[HSE06@PBE] SnZrPb2O6 (space group Fm-3m), constrained to the Ba2ZrSnO6 lattice: calculated band gap Eg = 3.7 eV